Simulation summary

HISS + transition-state theory with r²SCAN prefactors predicts that O vacancy in amorphous In–Hf–Zn–O with a cation ratio In:Hf:Zn of 3:1:2 (mean across sites) (remark: a learned potential made the glass; not checked against measurements; leaves out hops that are too fast for the theory, which lowers the mean) has a log10 of the vacancy hop rate (s⁻¹), lowest-barrier hop, charge state +2, 250 °C of 7.2 and a log10 of the vacancy hop rate (s⁻¹), lowest-barrier hop, charge state +2, 400 °C of 8.5. DD-PBE0 + transition-state theory with r²SCAN prefactors predicts that O vacancy in amorphous In–Si–Zn–O with a cation ratio In:Si:Zn of 3:1:2 (mean across sites) (remark: a learned potential made the glass; not checked against measurements; in r2SCAN it would probably ionise first at most sites; a larger cell would probably lower r2SCAN's barrier at most sites) has a log10 of the vacancy hop rate (s⁻¹), lowest-barrier hop, charge state 0, 100 °C of -9.5, a log10 of the vacancy hop rate (s⁻¹), lowest-barrier hop, charge state 0, 250 °C of -2.9 and a log10 of the vacancy hop rate (s⁻¹), lowest-barrier hop, charge state 0, 400 °C of 0.8. HISS + transition-state theory with r²SCAN prefactors predicts that F_i in a-InGaZnO<sub>4</sub> (mean across sites) (remark: a learned potential made the glass; not checked against measurements; a lower hop is often missed; one hop doesn't show how mobile it is) has a log10 of the F hopping rate in s⁻¹ over the lowest barrier, charge state -1, at 100 °C of -2.9, a log10 of the F hopping rate in s⁻¹ over the lowest barrier, charge state -1, at 250 °C of 1.6 and a log10 of the F hopping rate in s⁻¹ over the lowest barrier, charge state -1, at 400 °C of 4.0. HSE06 + transition-state theory with r²SCAN prefactors gives chlorine incorporated in place of oxygen in an amorphous oxide of In, Ga and Zn in the atomic ratio 2:1:1 (mean across sites) (remark: a learned potential made the glass; not checked against measurements; a lower hop is often missed; one hop doesn't show how mobile it is) a log10 of the Cl hopping rate in s⁻¹ over the lowest barrier, charge state +1, at 100 °C of -10.7, a log10 of the Cl hopping rate in s⁻¹ over the lowest barrier, charge state +1, at 250 °C of -4.0 and a log10 of the Cl hopping rate in s⁻¹ over the lowest barrier, charge state +1, at 400 °C of -0.2.